At the HSEsol level, monoclinic Sb₄B₂O₉ [P2₁] shows a calculated least direct gap of 4.88 eV, a calculated band gap with spin-orbit coupling of 4.59 eV, a density of 3.60 g/cm³ and an energy above competing phases of 45 meV/atom.